C1 W2 Zr1 (P63/mmc) was studied in PET-OMat-S (machine-learned potential), where its atomic volume equals 15.2 Å^3/atom.

Within DFT-PBEsol, silver aluminum sulfide (P3m1) is found to have a lowest zone-center optical phonon frequency (negative if imaginary) of 46.61 cm⁻¹.

Within r2SCAN-L, antiperovskite La3AlN (Pm-3m) is found to have a formation energy per atom of -0.88 eV per atom.

Al2 B1 Sb3 (I-4m2) was studied in PET-OMAD-S (machine-learned potential) (remark: without LO-TO splitting), where its highest-frequency Γ mode without LO–TO splitting equals 500 cm⁻¹.